Computed values

cubic CuF6K2W (Fm-3m) / GGA-PBEsol / density: 4.867 g/cm³ / mean distance to the nearest neighbour: 2.255 Å / lattice constant a: 8.434 Å / mean distance from the Cu site to its 6 nearest neighbours: 2.154 Å